| Crystal | Symmetry | System | Theory | Result |
|---|---|---|---|---|
| Rh | - | (0001) surface slab, ~13 Å thick | r2SCAN meta-GGA | E$_{vac}$ − E$_{F}$ 5.09 eV |
| LaIr2Ge2 | P4/nmm | neutral Ge vacancy (4-fold site), 30-atom cell, from the pure elements | r2SCAN meta-GGA | formation energy E$_{f}$ 2.08 eV |
| Mg$_{6}$S$_{5}$Se(010) surface | C2/m, #12 | 16.6 Å thick film | HSE06 hybrid DFT | electron affinity (EA) 2.96 eV |
| Y$_{5}$NiPb$_{3}$ | P6$_{3}$/mcm, #193 | cobalt on the nickel site (CoNi), on 1 of 4 sublattice sites | r2SCAN meta-GGA | cell parameter a 9.123 Å; lattice parameter c 6.730 Å; ⟨d⟩ from the doped site to its 6 NNs 2.702 Å; relative variation of the volume per atom -0.013 % |